DFT results

We ran RPBE on diffusion of Mo-site Pd via Mo vacancies in molybdenum (Mo) (path: the lowest for long-range travel) and found that its diffusion barrier is 1.23 eV.

We ran DFT (r2SCAN) on an O atom (bonded to 1 Ga and 2 Zn; 3.64 Å from the defect) at interstitial H (charge -1; as a hydroxyl; nearest metals Ga at 2.4 Å, In at 2.6 Å, In at 2.6 Å, Zn at 3.0 Å and Ga at 3.2 Å) in amorphous InGaZnO4 (cooled at 270 K/ps) (remark: such values missed their lab check; a learned potential made the glass; it may ionize in a larger cell; metals trap two of the electrons, and in HSE06 such forms are almost never as stable as charge +1; includes a lasting rearrangement of the glass) and found that its ¹⁷O quadrupolar coupling constant C_Q is -4.36 MHz and its EFG asymmetry parameter η is 0.82.

We ran r²SCAN ΔSCF on r²SCAN+rVV10 geometries on a Cl atom (in ClF, which has no bond to the surface; bonded to F) of reacted ClF3 (split into ClF (with no bond to the surface), CH3F (with CH3 from the slab, with no bond to the surface) and F (on Si)) on amorphous SiO2 with a surface Si-CH3 density of 4.1 nm⁻² (θ = 0.69 nm⁻²) (remark: not checked against measurements; one small patch, and a learned potential made the glass; other products may be lower) and found that its ΔBE_initial(Cl 2p3/2) vs. Cl bonded to 3 F in ClF3(g) is -4.50 eV.

We ran DFT (r2SCAN) on a Zn atom (bonded to 4 O; 3.31 Å from the defect) at interstitial H (charge -1; as a hydroxyl; nearest metals Zn at 2.3 Å, Ga at 2.4 Å, Zn at 2.9 Å, In at 2.9 Å and Ga at 3.0 Å) in amorphous In-Ga-Zn oxide (In:Ga:Zn = 1:2:1) (remark: not checked against measurements; a learned potential made the glass; metals trap two of the electrons, and in HSE06 such forms are almost never as stable as charge +1; includes a lasting rearrangement of the glass; without the cell's charged background, about 0.2 eV higher per unit of positive charge; with the core hole its sign may differ) and found that its initial-state contribution to the Zn 1s binding energy shift from the average over Zn atoms in the defect-free film is 0.12 eV and its defect-induced initial-state shift in the Zn 1s binding energy of the same atom is 0.01 eV.

We ran ωB97M-V//r²SCAN+rVV10 on a full inhibitor layer of trimethylamine (bound by NMe3 → NMe3*) on amorphous HfO2 with 6.7 OH per nm² (1.19 nm² cell, 1.7 molecules per nm²) (remark: r2SCAN+rVV10 missed its lab check on layers' densities and losses; one more molecule would fit; one patch of a glass that a learned potential made; this layer may not form) and found that its average reaction energy per molecule is -1.06 eV and its reaction energy for refilling the vacancy left by the most weakly bound molecule is -0.81 eV.

We ran LAK on r²SCAN geometries on an O vacancy (charge +1; the missing O was bonded to 2 In and 1 Zn; nearest metals In at 2.0 Å, Zn at 2.1 Å, In at 2.2 Å, Ga at 3.5 Å and In at 3.5 Å) in amorphous In-Ga-Zn oxide (In:Ga:Zn = 4:2:3) (remark: not checked against measurements; a learned potential made the glass; it may ionize in a larger cell; this form is never the stable one in HSE06) and found that its rms EPR linewidth ΔB_rms (whole pattern, In, Ga and H hyperfine structure) is 349.6 mT, its rms EPR linewidth ΔB_rms (whole pattern, In, Ga and H hyperfine structure, top-contributing nucleus left out) is 105.0 mT and its PR_spin (fraction of cell, ≈170 atoms) is 0.056.

We ran optB88-vdW//rev-vdW-DF2 on H transfer to the surface, BHOC(CH3)(CHC(CH3)(O))* → BOC(CH3)(CHC(CH3)(O))* + H*, on Rh(211) (remark: not checked against measurements; a bond is so stretched that an adsorbate may be little more than its pieces) and found that its ΔE_rxn (species adsorbed separately) is -0.82 eV.

When LaLuO3 perovskite ((001) layer biaxially strained by -3%, P21/m space group, pseudocubic a axis no longer than b) is calculated with DFT-PBEsol (remark: not checked against measurements), the a-axis length is 4.014 angstrom, the b lattice parameter is 4.014 angstrom, the lattice constant c is 4.254 angstrom, the V_f.u. is 68.50 Å³, the mean angle subtended at a shared anion by adjacent octahedral cations is 142.1 degrees and the max. cell-angle deviation from 90° is 1.7 degrees.

We ran rev-vdW-DF2//r²SCAN+rVV10 on the removal of one surface atom as RuF4(g) on initially bare Ru(0001), after adsorbing 5.3 F per nm² (0.76 nm² cell) (remark: not checked against measurements; an upper bound) and found that its minimum removal energy over the sites sampled, any ligands coming from the surface is 7.06 eV.

When an O atom (bonded to 3 Al at 1.74 to 1.82 Å; 3.9 Å into the amorphous Al2O3 from the electrode's outer plane) in a stack of non-crystalline Al2O3 confined between the (001) faces of two TiN electrodes is calculated with LAK ΔSCF on r²SCAN geometries (remark: atoms' shifts narrowly missed their lab check; one small model of the interface; the stack has a lower, rebuilt form; the oxide's binding energies are probably too high), the XPS binding energy of O 1s with respect to the Fermi level, calibrated to a single experimental line is 532.87 eV.

When a 4-monolayer-thick WS2 film stacked AbA/BcB/CbC/BcB from bottom to top (anion positions in capital letters, lowest atomic plane first) is calculated with r²SCAN+rVV10, the a (constrained to the monolayer lattice constant a_ML) is 3.173 angstrom.

We ran one-shot HSE06 on r²SCAN+rVV10 orbitals and geometries on an M-phase (P21/c) HfO2 (-111) film with 6 layers of metal ions and vacuum on both sides (bare, doped with 1 Zr for Hf per 44 Å² cell, dopants in the second cation layer) (remark: the same calculation in r2SCAN+rVV10 missed its lab check) and found that its segregation energy from the film's middle (negative if favorable) is 0.001 eV per Zr.

When polar orthorhombic (Pca21) ZrO2 with Ti on 6.25% of the cation sites ((001) film at -3% biaxial strain, one quasi-random Zr30Ti2O64 cell, lowest unconstrained path found for polarization reversal in 32 formula units) is calculated with DFT (LDA) (remark: not checked against measurements; the path passes a structure below both polar states), the polarization switching barrier is 23.7 meV per formula unit.

We ran r²SCAN+rVV10 on 4-atom palladium cluster on the (100) surface of copper (lowest-energy structure lying parallel to the surface) and found that its min. d(Pd–Pd), intracluster is 2.69 angstrom, its shortest adsorbate–Cu(surface) distance is 2.46 angstrom, its q_B(cluster) is -0.87 e, its total Hirshfeld spin moment of the cluster is 0.0 Bohr magnetons and its cluster–support adhesion energy, E_adh (gas-phase cluster fixed in the adsorbed geometry as reference, positive for binding) is 11.05 eV.

When the reaction Si-H* + GeH4 → Si-GeH3* + H2 on Si(100)-(2×1), with one H on each dimer atom (1.18 nm² cell, gas at 10 Pa) is calculated with transition-state theory on HSE06-D3(BJ)//r²SCAN+rVV10 (remark: r2SCAN+rVV10 missed its lab check on sticking probabilities; a lower path may exist; an upper limit; with estimated vibrations), the log10(net TOF / s⁻¹) at 150 °C, without competing reactions is -22.7, the log10(net TOF / s⁻¹) at 250 °C, without competing reactions is -17.9, the log10(net TOF / s⁻¹) at 350 °C, without competing reactions is -14.6 and the log10(net TOF / s⁻¹) at 450 °C, without competing reactions is -12.2.

We ran CCSD(T)//ωB97X-D3(BJ) on the gas-phase ion-pair formation e⁻ + AlMe(NEt2) → Al(NEt2)⁺ + CH3⁻ + e⁻ (remark: not checked against measurements) and found that its reaction threshold energy from thermochemistry at 0 K is 9.30 eV.

When a free-standing (101) slab of polar orthorhombic (Pca21) ZrO2 with 6 cation layers (spontaneous polarization along c, (1×2) supercell, 1 O²⁻/74 Å² shifted from the − face to the + face) is calculated with HSE06 on r²SCAN+rVV10 geometries (remark: not checked against measurements; the k-mesh can miss a band edge), the ionization energy (IE) of the surface toward which the polarization points is 7.17 eV, the ionization potential of the negatively polarized surface is 6.85 eV, the EA (positive polar face) is 2.33 eV, the χ (P⁻ surface) is 2.01 eV and the computed band gap (counting any surface states) is 4.84 eV.

When the gas-phase reaction Zr(NHiPr)(NMe2)3 → ZrH(NMe2)3 + HN=CMe2 is calculated with ωB97M-V//PBE0-D3(BJ) (remark: not checked against measurements), the reaction enthalpy at 298 K is 169.9 kJ mol⁻¹, the G(products) − G(reactants) at 298 K and 1 bar is 118 kJ mol⁻¹, the G(products) − G(reactants) at 500 K and 1 bar is 80 kJ mol⁻¹ and the G(products) − G(reactants) at 700 K and 1 bar is 42 kJ mol⁻¹.